Relaxed structures from a DFT study of these cases:
- bis(cyclopentadienyl)dimethylhafnium adsorbed on a full inhibitor layer of aniline (bound by aniline → C6H6N* + ½ H2; 2.7 per nm²) on bare W(110)
- the reaction [C6H6N]* + HfCp2Me2 → Me* + [C6H6N]Hf(C5H5)2Me* (HfCp2Me2 = bis(cyclopentadienyl)dimethylhafnium) at a full inhibitor layer of aniline (bound by aniline → C6H6N* + ½ H2; 2.7 per nm²) on bare W(110)
- the reaction HfCp2Me2 → Hf(C5H5)2Me* + Me* (HfCp2Me2 = bis(cyclopentadienyl)dimethylhafnium) at a full inhibitor layer of aniline (bound by aniline → C6H6N* + ½ H2; 2.7 per nm²) on bare W(110)
- bis(cyclopentadienyl)dimethylhafnium adsorbed on a full inhibitor layer of aniline (bound by aniline → C6H6N* + ½ H2; 2.7 per nm²), less one molecule per cell, on bare W(110)
- the reaction HfCp2Me2 → Hf(C5H5)2Me* + Me* (HfCp2Me2 = bis(cyclopentadienyl)dimethylhafnium) at a full inhibitor layer of aniline (bound by aniline → C6H6N* + ½ H2; 2.7 per nm²), less one molecule per cell, on bare W(110)

They can include metastable forms and reference structures, such as a clean host or a free molecule. Learned potentials proposed many of the starting structures, and made any amorphous part.

A slab (C30H34HfN3W84), relaxed in r2SCAN+rVV10 with the first 42 atoms held:
152
Lattice="12.9382 0 0 -5.9863 11.47 0 0 0 27.5" pbc="T T F"
W 3.862 0.273 6
W 11.586 0.819 6
W 6.373 1.365 6
W 1.159 1.912 6
W 8.883 2.458 6
W 3.669 3.004 6
W -1.545 3.55 6
W 6.179 4.096 6
W 0.965 4.643 6
W 8.69 5.189 6
W 3.476 5.735 6
W -1.738 6.281 6
W 5.986 6.827 6
W 0.772 7.374 6
W 8.497 7.92 6
W 3.283 8.466 6
W -1.931 9.012 6
W 5.793 9.558 6
W 0.579 10.104 6
W -4.635 10.651 6
W 3.09 11.197 6
W 0 0 8.235
W 7.724 0.546 8.235
W 2.51 1.092 8.235
W 10.235 1.639 8.235
W 5.021 2.185 8.235
W -0.193 2.731 8.235
W 7.531 3.277 8.235
W 2.317 3.823 8.235
W 10.042 4.37 8.235
W 4.828 4.916 8.235
W -0.386 5.462 8.235
W 7.338 6.008 8.235
W 2.124 6.554 8.235
W -3.09 7.101 8.235
W 4.635 7.647 8.235
W -0.579 8.193 8.235
W 7.145 8.739 8.235
W 1.931 9.285 8.235
W -3.283 9.832 8.235
W 4.441 10.378 8.235
W -0.772 10.924 8.235
W 3.873 0.275 10.441
W 0.761 7.397 10.436
W 3.288 8.446 10.447
W 0.589 10.104 10.432
W 3.116 11.175 10.432
W 11.595 0.832 10.455
W 6.362 1.366 10.477
W 1.152 1.918 10.531
W 8.877 2.452 10.488
W 3.645 3.013 10.481
W -1.556 3.55 10.45
W 6.199 4.082 10.464
W 0.963 4.648 10.488
W 8.688 5.179 10.481
W 3.463 5.742 10.492
W -1.749 6.293 10.458
W 5.999 6.814 10.472
W 8.491 7.911 10.487
W -1.93 9.023 10.477
W 5.807 9.552 10.515
W -4.63 10.655 10.5
W 7.833 0.489 12.645
W 10.241 1.679 12.616
W 10.041 4.383 12.614
W 4.86 4.852 12.636
W -0.425 5.51 12.563
W -0.602 8.226 12.613
W -3.292 9.828 12.605
W 4.401 10.421 12.595
W 2.628 1.063 12.701
W 5.033 2.149 12.663
W -0.172 2.787 12.685
W 7.53 3.233 12.745
W 7.343 6.015 12.716
W 2.057 6.548 12.665
W -3.097 7.113 12.706
W 4.623 7.625 12.718
W 7.085 8.745 12.697
W 1.936 9.24 12.66
W -0.696 10.919 12.702
W 12.784 0.025 12.833
W 2.279 3.903 12.861
N 6.165 2.066 14.422
C 9.424 3.176 14.4
N 2.643 5.555 14.428
N 1.028 3.085 14.458
C 6.501 0.659 14.571
C 4.016 5.973 14.591
C -5.12 10.361 14.599
C -3.754 10.999 14.574
C 1.037 1.68 14.677
H 9.953 2.229 14.702
C 0.005 9.712 14.713
C 2.37 10.476 14.715
C 7.917 0.399 14.795
C 2.307 0.989 14.821
C 4.958 4.895 14.821
C 1.44 9.379 14.83
C -0.479 11.092 14.849
H 8.425 3.065 14.86
C 6.371 5.252 14.863
H 9.547 6.351 14.89
C 6.8 6.621 14.903
C 4.371 7.348 14.892
H -1.93 7.412 14.882
C 5.777 7.677 14.851
H 7.829 9.316 14.925
C -0.206 1.051 15.021
H 9.926 3.985 14.965
H -0.667 8.963 15.143
H 3.388 10.301 15.081
H -2.983 10.431 15.105
C 6.668 11.116 15.076
H 0.675 3.633 15.241
H -0.992 5.037 15.173
H 11.904 1.667 15.347
H 5.944 2.548 15.294
H 7.038 4.535 15.33
H 2.106 5.523 15.294
H -3.543 8.108 15.345
H 8.472 1.084 15.424
H 4.591 4.035 15.375
C -2.9 7.233 15.375
H 3.661 8.002 15.382
H 6.028 8.605 15.351
H 3.022 1.385 15.538
H 7.686 6.837 15.485
H 1.713 8.535 15.456
H 5.817 10.622 15.526
H -1.344 11.324 15.46
C -0.763 5.189 16.228
H 0.456 7.049 16.186
C -0.01 6.263 16.763
H -1.816 3.479 17.237
C -1.264 4.403 17.313
Hf -2.372 6.555 17.447
H -4.344 9.028 17.483
H 7.388 6.656 17.755
C -0.021 6.145 18.172
C -4.053 8.246 18.169
C 8.249 6.997 18.313
C -0.776 4.996 18.511
H 0.458 6.82 18.867
C -2.931 8.286 19.046
H -2.283 9.132 19.215
C 8.953 6.247 19.287
H -0.972 4.644 19.512
H 8.697 5.257 19.632
C -2.917 7.053 19.762
H -2.204 6.774 20.522

A slab (C30H34HfN3W84), relaxed in r2SCAN+rVV10 with the first 42 atoms held:
152
Lattice="12.9382 0 0 -5.9863 11.47 0 0 0 27.5" pbc="T T F"
W 3.862 0.273 6
W 11.586 0.819 6
W 6.373 1.365 6
W 1.159 1.912 6
W 8.883 2.458 6
W 3.669 3.004 6
W -1.545 3.55 6
W 6.179 4.096 6
W 0.965 4.643 6
W 8.69 5.189 6
W 3.476 5.735 6
W -1.738 6.281 6
W 5.986 6.827 6
W 0.772 7.374 6
W 8.497 7.92 6
W 3.283 8.466 6
W -1.931 9.012 6
W 5.793 9.558 6
W 0.579 10.104 6
W -4.635 10.651 6
W 3.09 11.197 6
W 0 0 8.235
W 7.724 0.546 8.235
W 2.51 1.092 8.235
W 10.235 1.639 8.235
W 5.021 2.185 8.235
W -0.193 2.731 8.235
W 7.531 3.277 8.235
W 2.317 3.823 8.235
W 10.042 4.37 8.235
W 4.828 4.916 8.235
W -0.386 5.462 8.235
W 7.338 6.008 8.235
W 2.124 6.554 8.235
W -3.09 7.101 8.235
W 4.635 7.647 8.235
W -0.579 8.193 8.235
W 7.145 8.739 8.235
W 1.931 9.285 8.235
W -3.283 9.832 8.235
W 4.441 10.378 8.235
W -0.772 10.924 8.235
W 3.871 0.277 10.447
W 0.76 7.395 10.431
W 3.29 8.44 10.449
W 0.587 10.099 10.432
W 3.115 11.173 10.433
W 11.59 0.833 10.452
W 6.364 1.366 10.469
W 1.147 1.922 10.526
W 8.877 2.45 10.492
W 3.645 3.014 10.48
W -1.559 3.552 10.455
W 6.199 4.079 10.467
W 0.965 4.646 10.488
W 8.685 5.168 10.474
W 3.467 5.741 10.489
W -1.747 6.295 10.462
W 6.001 6.81 10.472
W 8.492 7.917 10.482
W -1.93 9.032 10.473
W 5.805 9.55 10.516
W -4.632 10.661 10.5
W 7.806 0.47 12.648
W 10.23 1.669 12.609
W 10.037 4.393 12.637
W 4.872 4.843 12.639
W -0.439 5.516 12.571
W -3.106 7.123 12.625
W 1.912 9.227 12.639
W -3.287 9.824 12.622
W 4.403 10.414 12.599
W 2.605 1.081 12.691
W 5.035 2.143 12.676
W -0.169 2.788 12.691
W 7.54 3.232 12.732
W 7.37 6.017 12.721
W 2.067 6.548 12.653
W 4.637 7.621 12.723
W -0.617 8.21 12.66
W 7.095 8.744 12.704
W -0.719 10.925 12.665
W 12.768 0.014 12.824
W 2.287 3.916 12.863
C 9.418 3.14 14.392
N 2.682 5.568 14.422
N 6.099 1.995 14.459
N 1.026 3.141 14.472
C -3.774 11.059 14.548
C 6.459 0.591 14.582
C 4.061 5.977 14.583
C -5.122 10.397 14.61
C 1.033 1.738 14.693
H 9.947 2.19 14.689
C 2.346 10.434 14.704
C 7.876 0.351 14.796
C 2.297 1.038 14.817
C 4.996 4.892 14.828
C 5.848 7.663 14.837
H -0.735 8.827 14.804
H 8.43 3.042 14.877
H 9.95 3.957 14.927
C 6.408 5.235 14.899
C 6.854 6.591 14.932
C 4.43 7.351 14.886
C 1.435 9.325 14.872
C -0.517 11.009 14.852
C -0.215 1.098 15.002
H 7.865 9.37 14.981
H 3.382 10.28 15.032
H -2.983 10.474 15.024
C 6.663 11.159 15.066
H 0.626 3.696 15.226
C -0.004 9.627 15.167
H 11.892 1.708 15.332
H 5.89 2.47 15.339
H 7.067 4.5 15.345
H 2.161 5.499 15.295
H 0.353 6.747 15.254
H 1.852 8.441 15.346
H 6.103 8.59 15.336
H 8.429 1.049 15.412
H 4.617 4.033 15.376
H 3.744 8.005 15.413
H -1.399 11.341 15.393
H 3.032 1.43 15.515
H 7.766 6.808 15.475
H 5.817 10.668 15.529
H -2.152 6.673 16.073
C 0.047 6.738 16.297
C -1.293 6.7 16.73
H -3.084 8.876 16.675
H 6.172 0.64 17.186
H -2.762 10.518 17.256
H 2.38 10.583 17.286
C 0.879 6.822 17.444
H 1.96 6.876 17.448
Hf -0.353 8.971 17.388
C -2.545 9.46 17.431
C 0.381 11.337 17.911
C 1.542 10.53 17.964
C -1.3 6.746 18.144
H -2.994 9.204 18.398
C 0.039 6.809 18.587
H -2.177 6.75 18.774
C 1.399 9.627 19.039
C -0.48 10.935 18.955
H -1.451 11.349 19.173
H 2.118 8.879 19.336
H 0.366 6.848 19.616
C 0.14 9.867 19.646
H -0.27 9.338 20.494
